First-principles data

Calculations on the product complex of the gas-phase protolysis Sc(Me-amd)3 + HI → Sc(Me-amd)2I + HMe-amd (singlet; HMe-amd: N,N'-dimethylacetamidine, Me-amd: N,N'-dimethylacetamidinate) with ωB97M-V//ωB97X-D3(BJ) (remark: not checked against measurements) yield an enthalpy change from the free reactants at 298 K of -153.0 kJ/mol.
Calculations on O_i in a-Ga-Zn-O (Ga:Zn = 5:1) (site whose q = 0 optimized structure is a peroxide, cation distances 2.00 Å (Ga) and 2.32 Å (Zn) for one O, 1.89 and 1.93 Å (both Ga) for the other) with r²SCAN (remark: a learned potential made the glass; not checked against measurements, and a related check on crystals missed; one site in one model) yield an E(0/-2) - E_VBM of 0.59 eV.
With harmonic transition-state theory on r2SCAN+rVV10//rev-vdW-DF2, we obtain for the splitting of surface-bound SiClF2 into surface-bound SiClF and one fluorine adatom on the molybdenum/silicon-terminated (110) face of tetragonal MoSi2 (remark: the same calculation in rev-vdW-DF2 missed its lab check on barriers) a log10 of the reverse rate constant in s⁻¹ at 300 °C, per site at unit coverages of 10.4.
With r²SCAN, we obtain for Mg replacing Al in AlN2Ti [#141] (chemically ordered alloy) a Mg Bader charge of 1.72 e, a Mg site moment, m(Mg) of 0 μ_B, a V_rel of 2.2 Å3 and a shortest Mg-N interatomic distance of 2.07 Å.